{"formula": "Sn2Cu3Au3", "sg": "Amm2, no. 38", "case": "+3.38% [001]/[100] shear strain", "xc": "PET-OMat-S (machine-learned potential)", "remark": "doubtful: it relaxed to a cell whose proportions differ from the given one's by over 8%", "energy relative to the unstrained structure [meV per atom]": 2.166, "tangential stress [GPa]": 1.161}
{"formula": "In2NAs", "sg": "Pmn21, no. 31", "case": "(001) plane strained biaxially by +3.6%", "xc": "MACE-MPA-0 (machine-learned potential)", "energy relative to the unstrained structure [meV per atom]": 21.07, "mean in-plane normal stress in the tension-positive convention [GPa]": 4.135}
{"formula": "rock salt PbTe", "sg": "Fm-3m, no. 225", "case": "+1% (001) biaxial strain, out-of-plane dimension fixed", "xc": "DFT (PBE)", "energy relative to the unstrained structure [meV per atom]": 2.288, "mean in-plane normal stress in the tension-positive convention [GPa]": 1.045}
{"formula": "ThCN", "sg": "C2/m", "case": "+1% biaxial strain in the (100) plane", "xc": "SevenNet-l3i5 (machine-learned potential)", "energy relative to the unstrained structure [meV per atom]": 1.392, "mean in-plane normal stress in the tension-positive convention [GPa]": 1.321}
{"formula": "Zn5Hg3Se8", "sg": "Pm, no. 6", "case": "(001) plane strained biaxially by -1%", "xc": "DFT (PBE)", "energy relative to the unstrained structure [meV per atom]": 1.647, "mean in-plane normal stress in the tension-positive convention [GPa]": -0.943}
{"formula": "ZnBa2N2", "sg": "I4/mmm, no. 139", "case": "-3% (100) biaxial strain, out-of-plane dimension fixed", "xc": "MACE-MPA-0 (machine-learned potential)", "energy relative to the unstrained structure [meV per atom]": 18.57, "mean in-plane normal stress in the tension-positive convention [GPa]": -4.654}
{"formula": "CuNaH2S2", "sg": "Pccm, no. 49", "case": "(010) plane strained biaxially by +0.5%", "xc": "PET-OMat-S+D3(BJ) (machine-learned potential)", "remark": "doubtful: it relaxed to a cell whose proportions differ from the given one's by over 8%", "energy relative to the unstrained structure [meV per atom]": 0.088, "mean in-plane normal stress in the tension-positive convention [GPa]": 0.178}
{"formula": "In2CaSi2", "sg": "P4mm, no. 99", "case": "(001) plane strained biaxially by +2%", "xc": "PBE+D3", "energy relative to the unstrained structure [meV per atom]": 6.262, "mean in-plane normal stress in the tension-positive convention [GPa]": 1.791}
{"formula": "Nb3Ta", "sg": "Fm-3m, no. 225", "case": "(001) plane strained biaxially by -1%", "xc": "PET-OMAD-S (machine-learned potential)", "energy relative to the unstrained structure [meV per atom]": 1.534, "mean in-plane normal stress in the tension-positive convention [GPa]": -1.444}
{"formula": "ZnMgO2", "sg": "Cmmm, no. 65", "case": "(001) plane strained biaxially by -0.8%", "xc": "PBE+D3", "energy relative to the unstrained structure [meV per atom]": 0.636, "mean in-plane normal stress in the tension-positive convention [GPa]": -0.946}
{"formula": "Ti2TaC2Si", "sg": "P3m1, no. 156", "case": "+3% [1-100]/[11-20] shear strain", "xc": "DFT (PBEsol)", "energy relative to the unstrained structure [meV per atom]": 4.053, "tangential stress [GPa]": 3.662}
{"formula": "wurtzite CdS", "case": "(0001) plane strained biaxially by +1%", "xc": "DFT (PBE)", "energy relative to the unstrained structure [meV per atom]": 1.454, "mean in-plane normal stress in the tension-positive convention [GPa]": 0.884}
{"formula": "Pb2LiO6I", "sg": "Fm-3m, no. 225", "case": "(111) plane strained biaxially by -1.5%", "xc": "DFT (PBE)", "energy relative to the unstrained structure [meV per atom]": 3.684, "mean in-plane normal stress in the tension-positive convention [GPa]": -2.835}
{"formula": "Cr4Mo4CN7", "sg": "P3m1, no. 156", "case": "+2% (0001) biaxial strain, out-of-plane dimension fixed", "xc": "MACE-MPA-0 (machine-learned potential)", "energy relative to the unstrained structure [meV per atom]": 18.11, "mean in-plane normal stress in the tension-positive convention [GPa]": 14.76}
{"formula": "SiGe3O8", "sg": "C2, no. 5", "case": "-1% strain applied along the [010] axis", "xc": "PET-OMAD-S (machine-learned potential)", "energy relative to the unstrained structure [meV per atom]": 0.183, "σ (uniaxial, tension positive) [GPa]": -0.381}
{"formula": "Ge2Sb2Te5", "sg": "Cm, no. 8", "case": "+3.6% (100) biaxial strain, out-of-plane dimension fixed", "xc": "PET-OMAD-S (machine-learned potential)", "energy relative to the unstrained structure [meV per atom]": 21.27, "mean in-plane normal stress in the tension-positive convention [GPa]": 2.822}
{"formula": "Ta5V2C6Si", "sg": "R3m", "case": "+3% biaxial strain in the (0001) plane", "xc": "DFT (r2SCAN)", "remark": "doubtful", "energy relative to the unstrained structure [meV per atom]": 32.11}
{"formula": "cubic spinel In2CdO4", "case": "+0.5% strain applied along the [110] axis", "xc": "DFT (PBE)", "energy relative to the unstrained structure [meV per atom]": 0.125, "σ (uniaxial, tension positive) [GPa]": 0.623}
{"formula": "Ti3SrBa2O9", "sg": "Cmmm, no. 65", "case": "(001) plane strained biaxially by +3%", "xc": "DFT (PBEsol)", "energy relative to the unstrained structure [meV per atom]": 22.41, "mean in-plane normal stress in the tension-positive convention [GPa]": 9.283}
{"formula": "Ni3Ru3Fe2", "sg": "Pmmm, no. 47", "case": "+2.4% [010] uniaxial strain, lateral dimensions fixed", "xc": "PET-OMat-S (machine-learned potential)", "energy relative to the unstrained structure [meV per atom]": 6.372, "σ (uniaxial, tension positive) [GPa]": 6.864}
{"formula": "SnSi3Ge4", "sg": "Amm2, no. 38", "case": "-3% (010) biaxial strain, out-of-plane dimension fixed", "xc": "DFT (PBEsol)", "energy relative to the unstrained structure [meV per atom]": 23.10, "mean in-plane normal stress in the tension-positive convention [GPa]": -5.566}
{"formula": "TiSrGeO5", "sg": "P21/c, no. 14", "case": "(001) plane strained biaxially by -1.2%", "xc": "MACE-MPA-0+D3(BJ) (machine-learned potential)", "energy relative to the unstrained structure [meV per atom]": 2.619, "mean in-plane normal stress in the tension-positive convention [GPa]": -2.774}
{"formula": "PtTiRb4Br12", "sg": "P-3m1, no. 164", "case": "+1.6% (0001) biaxial strain, out-of-plane dimension fixed", "xc": "DFT (PBEsol)", "energy relative to the unstrained structure [meV per atom]": 1.568, "mean in-plane normal stress in the tension-positive convention [GPa]": 0.531}
{"formula": "tetragonal ZrSrO3", "sg": "I4/mcm, no. 140", "case": "(001) plane strained biaxially by +1.2%", "xc": "rigid-ion Morse (force field)", "energy relative to the unstrained structure [meV per atom]": 4.123, "mean in-plane normal stress in the tension-positive convention [GPa]": 3.813}